Simulation summary

According to HSE03, orthorhombic BrCd$_{2}$Cl$_{3}$Hg$_{2}$P$_{4}$Zn$_{4}$ in No. 42 (remark: doubtful: it includes the strain energy of another functional's geometry) has an energy of mixing from CdHgZn2P2Br2 and CdHgZn2P2Cl2 in the Pmm2 structure of 0.158 meV/atom.